Computed values

| formula | symmetry | system | method | result |
|---|---|---|---|---|
| ordered WS0.25Se1.75 | P3m1 | uniaxial [1-100] strain of +3.6% | PET-MAD-S 1.6+D3(BJ) (machine-learned potential) | elastic strain energy 14.81 meV/atom; uniaxial stress (tension positive) 6.265 GPa |
| Si3Ge2C3 | Cmm2 | -0.75% biaxial strain in the (001) plane | PET-MAD-S 1.6 (machine-learned potential) | elastic strain energy 1.291 meV/atom; average in-plane stress (tensile positive) -2.124 GPa |
| ordered W0.8Mo0.2N | Cm | uniaxial [100] strain of +1% | PET-MAD-S 1.6 (machine-learned potential) | elastic strain energy 1.066 meV/atom; uniaxial stress (tension positive) 3.391 GPa |
| ordered Hf0.5Zr0.5N | P4/nmm | (110) in-plane biaxial strain of -3.6% | PET-MAD-S 1.6 (machine-learned potential) | elastic strain energy 61.11 meV/atom; average in-plane stress (tensile positive) -25.25 GPa |
| InScO3 | R32 | shear strain of +2.25% between the [1-100] and [0001] directions | PET-OMat-S (machine-learned potential) | elastic strain energy 1.295 meV/atom; shear stress τ 1.457 GPa |
| Ti2NbTa2C5 | R3m | uniaxial [1-100] strain of -1% | PET-OMat-S (machine-learned potential) | elastic strain energy 1.425 meV/atom; uniaxial stress (tension positive) -4.224 GPa |
| Nb3Ir | Pm-3n | +2.4% biaxial strain in the (001) plane | r2SCAN meta-GGA | elastic strain energy 27.74 meV/atom; average in-plane stress (tensile positive) 10.79 GPa |
| HgZn2SeTe2 | P3m1 | (0001) in-plane biaxial strain of -1.2% | DFT (PBEsol) | elastic strain energy 2.412 meV/atom; average in-plane stress (tensile positive) -1.083 GPa |
| TaSi3C4 | P3m1 | +1.6% uniaxial strain along [11-20], other dimensions held | PET-OMat-S (machine-learned potential) | elastic strain energy 3.625 meV/atom; uniaxial stress (tension positive) 6.206 GPa |
| MoCo2 | Fd-3m | uniaxial ε_[001] = +1.5%, ε⊥ = 0 | EAM (force field) | elastic strain energy 2.223 meV/atom; uniaxial stress (tension positive) 3.614 GPa |
| WVC2 | Pmm2 | shear strain of +2.4% between the [001] and [100] directions | PET-OMat-S (machine-learned potential) | elastic strain energy 3.144 meV/atom; shear stress τ 4.173 GPa |
| CsSnBrI2 perovskite | P4/mmm | (001) in-plane biaxial strain of +0.75% | PET-OMAD-S (machine-learned potential) | elastic strain energy 0.675 meV/atom; average in-plane stress (tensile positive) 0.325 GPa |
| NaMnBi | P4/nmm | (110) in-plane biaxial strain of -1.5% | PET-OMat-S (machine-learned potential) | elastic strain energy 1.143 meV/atom; average in-plane stress (tensile positive) -0.468 GPa |
| NaGa4 | I4/mmm | (001) in-plane biaxial strain of -2.4% | MACE-MPA-0 (machine-learned potential) | elastic strain energy 3.797 meV/atom; average in-plane stress (tensile positive) -1.277 GPa |
| ordered Mg0.5Zn0.5SnO3 | R3 | (0001) in-plane biaxial strain of -0.75% | MACE-MPA-0 (machine-learned potential) | elastic strain energy 1.379 meV/atom; average in-plane stress (tensile positive) -2.515 GPa |
| ordered VNiSn0.25Si0.75 | P-43m | uniaxial [111] strain of -1.6% | MACE-MPA-0 (machine-learned potential) | elastic strain energy 1.968 meV/atom; uniaxial stress (tension positive) -2.724 GPa |